Simulation summary

When a (100)-oriented Sr2Mn3As2O2 surface in I4/mmm (3.9 Å film) is calculated with PBEsol, the spin polarization near EF is -52.51 % and the maximum atom-resolved spin moment is 3.584 μB. We ran r²SCAN on Pd replacing vanadium (Pd_V) in MgV2O4 in I41/amd (1 in 8) and found that its spin polarization near EF is -3.89 %, its net spin magnetic moment per cell is 1.153 μB and its maximum atom-resolved spin moment is 1.615 μB. We ran r²SCAN on the (010) surface of orthorhombic MnNiGe in Pnma (7.3 Å film) and found that its spin polarization near EF is 0.93 % and its maximum atom-resolved spin moment is 4.138 μB. When Mn replacing Sc (Mn_Sc) in ScAl2Si2 in P-3m1 (7.14% Mn) is calculated with BEEF-vdW, the spin polarization near EF is -4.84 %, the net spin magnetic moment per cell is 3.914 μB and the maximum atom-resolved spin moment is 3.753 μB. We ran PBEsol on La2CeIn2 in Immm and found that its spin polarization near EF is 45.98 % and its maximum atom-resolved spin moment is 0.737 μB. We ran HSE06 on Nb3MnSe6 in P6322 (remark: doubtful: the average over energy may be far from the value at the Fermi level itself, and can even change the other way) and found that its spin polarization near EF is 46.47 %. We ran r²SCAN on Zr replacing vanadium (Zr_V) (site 1 of 4) in CaV4O10 in Pm (1 in 8) (remark: doubtful: the result may have an error that comes from the set-up or the analysis) and found that its spin polarization near EF is -0.69 % and its net spin magnetic moment per cell is 0.654 μB. When TiBr2I in Cmcm is calculated with LDA (remark: doubtful), the spin polarization near EF is 14.01 %. We ran HSE06 on the (11-20) surface of CoPt2Cu in R3m (8.0 Å film) (remark: doubtful) and found that its spin polarization near EF is -11.59 %. We ran HSEsol on a (010)-oriented KRuPb2O6 surface in P21/c (9.4 Å film) (remark: doubtful) and found that its spin polarization near EF is 75.63 %. We ran HSE06 on Fe replacing Cu (Fe_Cu) in Ba2CuZn in P63/mmc (1 in 8) (remark: doubtful) and found that its spin polarization near EF is -1.16 % and its net spin magnetic moment per cell is 2.868 μB. When a (0001)-oriented PtNi2Cu3 surface in R-3m (6.3 Å film) is calculated with r2SCAN+rVV10 (remark: doubtful), the spin polarization near EF is -47.69 %.